DFT results

compound & symmetry & functional & remark & calculated band gap [eV] \\
\hline
Fe2Co3PtNi2 & Pmm2 & HSE12s & doubtful: the cell isn't fully relaxed & 0.00 \\